DFT results

When monoclinic Pt6 Si5 (#11) is calculated with r²SCAN, the bulk elastic modulus is 197 GPa. We ran r²SCAN+U on monoclinic Mn1 O6 Te1 Zn2 (#15) and found that its bulk elastic modulus is 147 GPa. We ran r²SCAN+rVV10 on tetragonal Cd1 Mg1 Te4 Zn2 (#121) and found that its bulk elastic modulus is 46 GPa. We ran r²SCAN on orthorhombic Al1 Si1 Ti1 (#63) and found that its bulk elastic modulus is 128 GPa. When V2Mo13 (P-1) is calculated with r²SCAN, the bulk elastic modulus is 264 GPa. When Ba7B4S13 (C2/c) is calculated with r²SCAN+rVV10, the bulk elastic modulus is 38 GPa. We ran r²SCAN on cubic Ca2 H6 Os1 (#225) and found that its bulk elastic modulus is 63 GPa. We ran r²SCAN on monoclinic Ga1 S5 Sc6 (#12) and found that its bulk elastic modulus is 96 GPa. We ran r²SCAN on cubic Mg11 Rh2 (#217) and found that its bulk elastic modulus is 57 GPa. We ran r²SCAN on Ba2CuAu3 (Fmmm) and found that its bulk elastic modulus is 50 GPa. When TbNbO4 (C2/c) is calculated with r²SCAN, the bulk elastic modulus is 153 GPa. We ran r²SCAN on orthorhombic F5 La3 O2 (#62) and found that its bulk elastic modulus is 61 GPa. When monoclinic C16H12N2S2 (#11) is calculated with r²SCAN+rVV10, the bulk elastic modulus is 15 GPa. When rhombohedral Cu2 Te3 (#166) is calculated with r²SCAN+rVV10, the bulk elastic modulus is 66 GPa. When tetragonal Ge4 Ir1 Pd3 Y2 (#99) is calculated with r²SCAN, the bulk elastic modulus is 137 GPa. When cubic Nb1 Ru2 Zn1 (#225) is calculated with r²SCAN, the bulk elastic modulus is 236 GPa.